CaMgTe2 (R-3m)
functional: fully quasi-harmonic phonons in HSE06 (with r2SCAN's k-mesh correction)
directionally averaged coefficient of linear thermal expansion at 300 K from HSE06 within the full quasiharmonic approximation: 20.4 10⁻⁶/K